## Ge₂N₄Sn (P2₁/m)
DFT (PBE) results
remark: doubtful: it includes the strain energy of another functional's geometry
E_mix (ref. Sn₃N₄ and Ge₃N₄, both P63/m): 37.61 meV per atom